Calculated properties

MoSSe [P-6m2], +1% biaxial strain in the (0001) plane by MACE-MPA-0+D3(BJ) (machine-learned potential) -> minimum optical phonon frequency ω_min at the Γ point (imaginary modes negative) 21.37 cm-1
Pd3Ni4 [R-3m], ISPIN = 1 by DFT-PBEsol (remark: doubtful) -> N(E) within ~0.4 eV of EF 1.960 states/eV per atom
K2VF5 [C2/m] by DFT-r2SCAN -> calculated band gap on the k-point mesh, which may exceed the true gap (0 if below 0.1 eV) 1.18 eV
TiO2 [P6222], under +4.5% shear between [1-100] and [11-20] by DFT-PBEsol (remark: without LO-TO splitting) -> top zone-centre optical mode 981 cm-1 [measured: unstrained TiO2 (rutile, P42/mnm): highest zone-centre phonon = 826 cm⁻¹ (single crystal, B2g mode)]
Al3Ta3N8 [Pm] by DFT-HSE06 -> calculated min. direct gap 2.998 eV
Co3Au3Sn2 [R3m] by optB88-vdW (remark: doubtful: it includes the strain energy of another functional's geometry) -> E_form 0.31 eV atom⁻¹
Al2SiO5 [Pnnm] by HSE06@PBE -> calculated bandgap 6.67 eV [measured: band gap = 9.2 eV (andalusite, 300 K, normal-incidence specular reflectance)]
Al3B3N4As2 [P3m1], with the lattice vectors of Al3B3N4P2 by rev-vdW-DF2 -> avg. NN distance rNN 1.873 Å, As-site bond length averaged over the 3 nearest neighbours 2.348 Å